{"formula": "CoRuCuAl3", "sg": "I4/mmm, No. 139", "xc": "mBEEF", "remark": "doubtful: it includes the strain energy of another functional's geometry", "mixing energy relative to Ru2CuAl3 and Co2CuAl3 in the P4/mmm structure [meV atom⁻¹]": 3.002}
{"formula": "Co3RuCu2Al6", "sg": "I4mm, No. 107", "xc": "DFT (PBEsol)", "remark": "doubtful", "mixing energy relative to Ru2CuAl3 and Co2CuAl3 in the P4/mmm structure [meV atom⁻¹]": 9.051}